{"compound": "a-Al2O3 functionalized with OH at 7.2 groups/nm²", "system": "surface O atom (bonded to 2 Al, and to N of the adsorbate; 2.4 Å below the adsorbate-free surface's top heavy atom) beside intact adsorbed NH, coverage 0.90 per nm²", "method": "HSE06 ΔSCF on r2SCAN+rVV10 geometries", "remark": "one small patch, and a learned potential made the glass; the surface is metastable, as it has a lower form; at best metastable, as a reacted form is lower; a bond of the surface opens", "O 1s binding energy (referenced to the vacuum level of the adsorbate-free surface, calibrated to one measured line) [eV]": 537.73, "O 1s binding energy shift relative to the substrate peak [eV]": 1.74}
{"compound": "SiO2(101) (α-cristobalite, single SiOH: 4.9 nm⁻²)", "system": "surface O atom (bonded to Si, and to Hf of the adsorbate; 0.4 Å below the adsorbate-free surface's top heavy atom) beside the adsorbed product of the step O-Hf(C5H5)(NMe2)2* + H2O → O-Hf(NMe2)2(OH)* + CpH (earlier: HfCp(NMe2)3 binds at O-H and loses NMe2 as HNMe2), coverage 0.61 per nm²", "method": "HSE06 ΔSCF on r2SCAN+rVV10 geometries", "remark": "its lab check passed, but had no case like this; the product may have lower forms", "O 1s binding energy (referenced to the vacuum level of the adsorbate-free surface, calibrated to one measured line) [eV]": 536.92, "O 1s binding energy shift relative to the substrate peak [eV]": -1.03}
{"compound": "hydroxylated monoclinic HfO2(-111) surface (2.3 terminal OH/nm², 2.3 bridging OH/nm²)", "system": "surface O atom (bonded to 2 H and Hf; donating an H bond to F; 0.2 Å above the adsorbate-free surface's top heavy atom) beside intact adsorbed hexafluorobutadiene, coverage 0.76 per nm²", "method": "r2SCAN ΔSCF on r2SCAN+rVV10 geometries", "remark": "its lab check passed, but had no case like this; a bond of the surface opens", "O 1s binding energy (referenced to the vacuum level of the adsorbate-free surface, calibrated to one measured line) [eV]": 539.10, "O 1s binding energy shift relative to the substrate peak [eV]": 3.90, "initial-state contribution to the O 1s core-level shift relative to the substrate peak [eV]": 1.98, "O 1s XPS shift due to final-state effects, measured from the substrate's own peak [eV]": 1.92}
{"compound": "Mo(110) with one threefold-site O atom per two top-layer Mo atoms (2×1 periodicity)", "system": "surface O atom (bonded to 3 Mo, and to Hf of the adsorbate; 0.2 Å above the adsorbate-free surface's top heavy atom; one of 2 alike) beside reacted HfCp2Me2 (split into C11H13Hf (on O) and CH3 (on Mo)), coverage 0.89 per nm²", "method": "PBEsol ΔSCF on r2SCAN+rVV10 geometries", "remark": "its lab check passed, but had no case like this; other products may be lower", "O 1s core-electron binding energy (CEBE) from E_F on a scale anchored to one measured line [eV]": 530.80}